Simulation summary

Nb₄AlC₃ (P6₃/mmc), O on the C site (site 1 of 2), 4.17% O-doped; HSE06 hybrid DFT; density of states within about 0.4 eV of the Fermi level 0.271 states/eV per atom
(100)-oriented Ba₃IrO₇ surface (P4/mbm), 11.6 Å thick film; DFT (PBEsol); surface energy 0.37 J/m²
Fe₅Rh, (100)-oriented film, ca. 13 Å thick, outermost iron exchanged for copper; HSE06 hybrid DFT; density of states within about 0.2 eV of the Fermi level 0.300 states/eV per atom; spin polarisation near the Fermi level -27.09 %; largest spin moment on one atom 3.198 μB
beta-B₃Si, neutral missing Si atom (site 2 of 2), 32 atoms/cell; r2SCAN meta-GGA; largest shift of a host atom 0.277 Å